DFT results

compound & symmetry & system & functional & remark & result & experimental value \\
\hline
Sc$_{3}$Sn$_{4}$B & #2 & - & r²SCAN & - & average volume per atom 21 Å³/atom & - \\
Ni$_{4}$SeS$_{3}$ & #187 & (10-13)-oriented surface & r²SCAN & may be polar & surface energy per unit area 0.8 J/m² & - \\
Co$_{2}$RhBi$_{3}$ & #193 & double counting: fixed, kelvin: 600 & PBEsol+DMFT at 600 K with a fixed double counting & - & relative DMFT spectral weight of the magnetic ions at the poorer gap edge (taken as 0 for no gap or a gap set by a wide band) 0.00 % & - \\
spinel Co$_{3}$S$_{4}$ & - & double counting: fixed, bands: r2scan, kelvin: 600 & r2SCAN+DMFT at 600 K with a fixed double counting, paramagnetic & - & paramagnetic DMFT band gap 0.0 eV; largest long-time local moment (z component, paramagnetic DMFT) 1.26 Bohr magnetons; largest single-axis instantaneous local moment from dynamical mean-field theory 1.78 Bohr magnetons & - \\
Mg$_{2}$NbN$_{3}$ & #12 & - & DD-r2SCANH with spin-orbit coupling & - & calculated band gap 1.9 eV & - \\
LaTa4N4 & I4/m & - & r²SCAN & - & formation energy from the elements -1.3 eV/atom & - \\
Heusler Co$_{2}$FeIn & #225 & double counting: fixed, bands: r2scan, kelvin: 600 & r2SCAN+DMFT at 600 K with a fixed double counting & - & relative DMFT spectral weight of the magnetic ions at the poorer gap edge (taken as 0 for no gap or a gap set by a wide band) 0.00 %; DMFT lasting moment m averaged over the Fe sites 2.68 Bohr magnetons & - \\
Na$_{2}$CuCoF$_{7}$ & #15 & - & r2SCAN+U & - & modulus of rigidity (G) 31 GPa; Young's modulus 80 GPa & - \\
Cr$_{4}$Sb$_{2}$P$_{3}$ & #6 & - & r2SCAN+rVV10 & - & magnetization M 0.2 Bohr magnetons per atom & - \\
ScGa$_{2}$CrSe$_{6}$ & #14 & - & r2SCAN+rVV10 & - & calculated min. direct gap 1.44 eV & - \\
Sn$_{2}$Sb$_{2}$Te$_{5}$ & #164 & - & r2SCAN+rVV10 & without spin-orbit coupling & calculated band gap 0.3 eV & - \\
FeReF$_{7}$ & #20 & - & r2SCAN+U+rVV10 & - & formation energy from the elements -2.4 eV/atom & - \\
MgCoSnS3 & Pnma & - & r²SCAN & - & average volume per atom 22 Å³/atom & - \\
Fe$_{8}$Si & #148 & - & r²SCAN & - & magnetization M 2.3 Bohr magnetons per atom & - \\
Zr$_{2}$TiO$_{6}$ & #14 & - & r²SCAN & - & crystallographic density D$_{x}$ 5.25 g/cc; formation energy with respect to competing phases 23 meV/atom; E$_{coh}$ 7.26 eV/atom & - \\
CdBeSe2 & I-42d & - & r2SCAN+rVV10 & - & formation energy from the elements -0.8 eV/atom & - \\
Fe$_{3}$As & #194 & - & r²SCAN & - & max. atomic moment 2.78 Bohr magnetons; net magnetization 1.88 T; abs((N_↑ − N_↓)/(N_↑ + N_↓)) at E$_{F}$ 37 %; lowest energy among non-FM spin configurations, referenced to FM 58 meV per magnetic atom & - \\
Ti$_{2}$Si & #140 & - & r²SCAN & - & crystallographic density D$_{x}$ 4.44 g/cc; formation energy with respect to competing phases -1 meV/atom; E$_{coh}$ 5.39 eV/atom; electronic DOS g(E$_{F}$) 0.43 per eV per atom & - \\
SnNb$_{2}$O$_{5}$ & #1 & - & r2SCAN+rVV10 & - & magnetization M 0.0 Bohr magnetons per atom & - \\
Cu3ZnO4 & P2/c & - & r²SCAN & - & average volume per atom 11 Å³/atom & - \\
BaTe$_{2}$O$_{7}$ & #63 & - & r²SCAN & - & electronic dielectric permittivity ε$_{el}$ (r2SCAN meta-GGA) 3.99 & - \\
PbGeF$_{6}$ & #148 & - & r²SCAN & - & crystallographic density D$_{x}$ 5.53 g/cc; formation energy with respect to competing phases 20 meV/atom; E$_{coh}$ 4.16 eV/atom & - \\
Co$_{2}$MnO$_{5}$(OH) & #31 & - & r²SCAN & - & magnetization M 0.2 Bohr magnetons per atom & - \\
TiF$_{4}$ & #139 & - & r2SCAN+U+rVV10 & - & formation energy from the elements -3.5 eV/atom & TiF4 (Pnma): formation enthalpy = -1649.3 kJ/mol (298.15 K) \\
MgZr$_{2}$SnO$_{6}$ & #7 & - & r2SCAN+rVV10 & - & crystallographic density D$_{x}$ 5.68 g/cc; formation energy with respect to competing phases 70 meV/atom; E$_{coh}$ 6.54 eV/atom & - \\
Mn3Ni3N2 & C2 & - & r²SCAN & - & max. atomic moment 3.05 Bohr magnetons; net magnetization 0.00 T; abs((N_↑ − N_↓)/(N_↑ + N_↓)) at E$_{F}$ 0.00 %; lowest energy among non-FM spin configurations, referenced to FM -67 meV per magnetic atom & - \\
VO & #57 & transition: Néel & HSE06 fit to orders & - & T_N^MF (HSE06, energy mapping) 1709 K; Curie-Weiss temperature from HSE06 energy mapping -2679 K; magnon bandwidth from HSE06 energy mapping 341 meV; spin-wave velocity (HSE06, total-energy mapping) 60.6 km/s & - \\
Y$_{2}$Zr$_{5}$O$_{13}$ & #1 & - & r²SCAN & - & magnetization M 0.0 Bohr magnetons per atom & - \\
BiSb$_{2}$S$_{5}$ & #40 & - & r2SCAN+rVV10 & - & formation energy from the elements -0.3 eV/atom & - \\
ScZr$_{5}$O$_{9}$Se$_{2}$F & #25 & - & r²SCAN & - & magnetization M 0.0 Bohr magnetons per atom & - \\
AcNiSb & #216 & - & r²SCAN & - & crystallographic density D$_{x}$ 8.56 g/cc; formation energy with respect to competing phases 237 meV/atom; E$_{coh}$ 4.35 eV/atom & - \\
BaNi$_{2}$N$_{2}$ & #140 & (101)-oriented surface & r²SCAN & - & surface energy per unit area 0.7 J/m² & - \\